DFT results

crystal, case, method, remark, calculated dopant-induced band-gap change ΔEg between host-derived band edges [eV]
2H-stacked WSe₂ (P63/mmc) in which tellurium substitutes for 2.08% of the selenium atoms (impurity density 6.7×10²⁰ cm⁻³), "ordered uncharged dopants in a bulk layered crystal, r2SCAN+rVV10-optimized lattice of the undoped material, spin-orbit effects ignored", LAK on r²SCAN+rVV10 geometries, the same calculation in HSE06 missed its lab check, -0.013